{"formula": "Ge_3≡Ge• with added OH near the interface of SiO2 on Ge(001)", "case": "in the germanium, 1.0 Å away from interface 2", "xc": "hybrid DFT (HSE06)", "remark": "one site in one model; the site was built around H, so may be tight; a lower structure may be missing; its depth differs with its charge; not checked against measurements", "binding energy (positive if bound) relative to a free OH radical (charge 0 before and after) [eV]": 3.55, "binding energy (positive if bound) relative to a free OH radical (Fermi level at the VBM of Ge) [eV]": 3.48, "binding energy (positive if bound) relative to a free OH radical (Fermi level at mid-gap of Ge) [eV]": 3.15, "binding energy (positive if bound) relative to a free OH radical (Fermi level at the CBM of Ge) [eV]": 2.82}
{"formula": "In dangling bond (backed by two As and one O) with added OH near the interface of Al2O3 on In-terminated InAs(001)", "case": "0.5 Å into InAs from its cation-terminated (001) underside, which forms interface 2 with Al2O3", "xc": "DFT (r2SCAN)", "remark": "one site in one model; a nearby site is lower; a lower state of another sort isn't counted; the site was built around H, so may be tight; a lower structure may be missing; the passivant also bonds to other atoms; not checked against measurements", "binding energy (positive if bound) relative to a free OH radical (Fermi level at the VBM of InAs) [eV]": 3.25, "binding energy (positive if bound) relative to a free OH radical (Fermi level at mid-gap of InAs) [eV]": 3.25, "binding energy (positive if bound) relative to a free OH radical (Fermi level at the CBM of InAs) [eV]": 3.25}